Simulation summary

| Formula | System | Functional | Shortest Ir-Ir internuclear distance in the cluster [Å] | Distance to the nearest surface F atom [Å] | q_B(cluster) [e] | net spin magnetization of the cluster by Hirshfeld partitioning [μB] | E_adh (vs. isolated cluster at its as-adsorbed geometry, positive if bound) [eV] |
|---|---|---|---|---|---|---|---|
| Ir2 adsorbed on the fluorinated α-Al2O3(0001) surface with 15.3 bridging F atoms per nm² | most stable 3D or vertical isomer | r2SCAN+rVV10 | 2.19 | 2.43 | 0.02 | 3.9 | 0.46 |